scalar-relativistic PBE0 run on an isolated pair of neutral In and Lu atoms, lowest electronic state found, relative to the separate atoms (remark: not checked against measurements) finished: interatomic potential at 2.6 Å = -1.195 eV
rev-vdW-DF2 run on TaCl₅ on a (2×1)-O overlayer at threefold hollows on Mo(110), θ_O = 1/2 ML, coverage 0.89 per nm², reacted: split into TaCl4 (on Mo and O) and Cl (on Mo), 1 Ta-Cl bond opened (remark: not checked against measurements; other products may be lower) finished: reaction energy for chemisorption from the gas, with reaction at the surface (negative = exothermic) = -2.97 eV
rev-vdW-DF2 run on Q³ α-cristobalite SiO₂(101) surface (4.9 SiOH nm⁻²), band of the O-H stretch of hydrogen-bonded OH bonded to Mo and Si (one mode per cell) at the reacting site after the step Mo(CO)6 → Mo(CO)5* + CO, 1.6 nm² cell (remark: not checked against measurements; the product may have lower forms) finished: per-cell infrared absorption intensity for light polarized normal to the surface = 3.3 km/mol
ωB97M-V//ωB97X-D3(BJ) run on LaCl₂(NH₃)⁺ + Cl dissociation pathway of isolated LaCl₃(NH₃)⁺ (remark: not checked against measurements) finished: dissociation energy at 0 K = 0.99 eV
RPBE//rev-vdW-DF2 run on surface reaction Al(N(CH₃)₂)3(ads) + CuI(ads) → Al(N(CH₃)₂)3I(ads) + Cu(ads) on θ-CuAl₂(001) with Al termination (remark: the saddle is only one stage's, and another may be higher; DFT didn't follow the whole path) finished: barrier height from the separately adsorbed reactants = 1.43 eV
HSE06 ΔSCF on r2SCAN geometries run on amorphous InGaZnO4 (cooled at 270 K/ps), defect-free, quenched sample 1 (remark: such values missed their lab check; a learned potential made the glass) finished: shift of the mean ΔBE (O 1s − In 3d) from its value in crystalline In₂O₃ = 0.10 eV, Δ(ΔBE) vs. crystalline β-Ga₂O₃ (mean O 1s BE minus mean Ga 2p BE) = -0.29 eV, shift of the mean ΔBE (O 1s − Zn 2p) from its value in crystalline ZnO = -0.34 eV
r2SCAN-D4//rev-vdW-DF2 run on sublimation 1/2 Al2(dmae)2(Me)4(s) → AlC6H16NO(g), molecular crystal, space group Pccn, 4 formula units per primitive cell, hypothetical packing copied from the In analogue (remark: the same calculation in rev-vdW-DF2 missed its lab check on differences between like compounds) finished: electronic energy change on sublimation (no vibrational terms) = 131.3 kJ mol⁻¹, Δ_subH at 298 K = 125.4 kJ mol⁻¹
rev-vdW-DF2//r2SCAN+rVV10 run on clean amorphous HfO₂ surface, ligand transfer O* + SiF4 → O-SiF3* + F*, which hands F to a top Hf atom (originally bonded to 5 O), 1.19 nm² cell (remark: not checked against measurements; a ligand has nearly transferred in the adsorbed state; one patch of a glass that a learned potential made) finished: pre-reaction adsorption energy, negative for a bound state = -2.02 eV